DFT results

Q: What does RPBE//r2SCAN+rVV10 give for a neutral Te atom on P's site in H-covered InP(001)-2×2 (one H adsorbed on each dimer, 1.39 nm² slab cell) (remark: r2SCAN+rVV10 missed its lab check)?
A: The segregation energy from the ninth atomic layer to the third atomic layer (negative if favourable) is -0.24 eV, the segregation energy from the ninth atomic layer to the fifth atomic layer (negative if favourable) is -0.16 eV and the segregation energy from the ninth atomic layer to the seventh atomic layer (negative if favourable) is -0.09 eV.

Task: estimate the RPBE//r2SCAN+rVV10 result for a neutral Zn atom on Ga's site in clean GaAs(001) with the c(4×4)β reconstruction (1.28 nm² supercell) (remark: r2SCAN+rVV10 missed its lab check; may include the trapping of the dopant's carrier).
Answer: segregation energy from the ninth atomic layer to the third atomic layer (negative if favourable) -0.01 eV, segregation energy from the ninth atomic layer to the fifth atomic layer (negative if favourable) 0.12 eV and segregation energy from the ninth atomic layer to the seventh atomic layer (negative if favourable) 0.01 eV